Calculations on an ordered monolayer of the thiol C6H6S (R-SH → RS* + ½ H2, R = phenyl) on pristine TiC(100) with rev-vdW-DF2 (remark: this kind of calculation missed its lab check) yield a surface density that minimises the energy per adsorbed molecule (3.06, 3.57 and 4.29 compared) of 3.06 molecules/nm². With DFT-LDA, we obtain for zinc blende GaN with Li on 8.33% of the cation sites and P on 8.33% of the cation sites (stress-free, one quasi-random Ga40Li4P4N48 cell) (remark: not checked against measurements) a lattice parameter a of 4.420 Å. With transition-state theory with Eckart tunneling on ωB97M-V//ωB97X-D3(BJ), we obtain for the gas-phase protolysis RuOF4 + HBr → RuOBrF3 + HF (remark: this method missed its lab check on rates; part of the path wasn't followed, so the barrier may be higher) a log10(k_∞/k_coll) at 100 °C of -9.9, a log10(k_∞/k_coll) at 200 °C of -8.6, a log10(k_∞/k_coll) at 300 °C of -7.7 and a log10(k_∞/k_coll) at 400 °C of -7.1. Calculations on the F_O–Ba_Hf complex in monoclinic HfO2 (No. 14) (at the O site with 3 Hf neighbors (average distance 2.08 Å), spin moment 0 μB in the +1 charge state and 1 μB in the 0 charge state) with HISS (remark: a lower electronic state was found; one charge is never the lowest (negative U); such values missed their lab check) yield a lattice relaxation energy in charge state +1, starting from the relaxed structure of charge state 0 of 2.80 eV, a Huang–Rhys S of the final charge state +1 after a vertical transition at the geometry of charge state 0 of 54, a 1D effective phonon energy ħΩ, charge +1, +1/0 CCD of 50 meV, a lattice relaxation energy in charge state 0, starting from the relaxed structure of charge state +1 of 4.43 eV, a Huang–Rhys S of the final charge state 0 after a vertical transition at the geometry of charge state +1 of 130 and a 1D effective phonon energy ħΩ, charge 0, +1/0 CCD of 32 meV. With ωB97M-V//ωB97X-D3(BJ), we obtain for the pre-reaction complex of the gas-phase protolysis Ta(CH3)2Cl2I + HI → Ta(CH3)Cl2I2 + CH4 (2S+1 = 1) (remark: not checked against measurements) a H(298 K) − ΣH(free reactants, 298 K) of -9.0 kJ mol⁻¹. Calculations on Sn on Si's site next to Zr on Si's site in alpha-quartz SiO2 (P3221) (charge +1, spin 1/2, about C1 symmetry, nucleus: Si with 4 O at 1.61 to 1.62 Å, 4.73 Å from the atom with the most spin) with PBEsol on HSE06 geometries (remark: the isotropic part lacks core polarization) yield an isotropic part of the ²⁹Si hyperfine tensor of 0.87 MHz and an anisotropic ²⁹Si hyperfine constant b (A∥ = a + 2b) of -0.08 MHz. Calculations on an O atom (bonded to 2 In and 2 Ga; 3.19 Å from the defect) at an O vacancy (charge +2; the missing O was bonded to 2 In and 1 Ga; nearest metals In at 2.1 Å, In at 2.4 Å, Ga at 2.8 Å, Ga at 3.1 Å and Zn at 3.3 Å) in non-crystalline In–Ga–Zn oxide with [In]:[Ga]:[Zn] = 2:3:1 with r2SCAN meta-GGA (remark: such values missed their lab check; a learned potential made the glass; includes a lasting rearrangement of the glass) yield a ¹⁷O QCC (C_Q) of 4.06 MHz and an EFG asymmetry parameter η of 0.68. With HSE06 hybrid DFT, we obtain for a B_Sb center in ordered AlSb0.75As0.25 (No. 215) (ordered alloy) (remark: not converged with the cell's size) an E_ZPL (electron capture, initial charge -1) of 1.09 eV, a Franck-Condon shift d_FC for capture of an electron by a center of charge -1 of 0.30 eV, an average phonon energy ⟨ħω⟩ for electron trapping at a defect of charge -1 of 33 meV, a lower-bound Huang-Rhys factor for capture of an electron by the defect with charge -1 of 9.1, a classical barrier for nonradiative electron capture in the -1 charge state of 0.52 eV and a luminescence band maximum for radiative capture of an electron by the defect with charge -1 of 0.79 eV.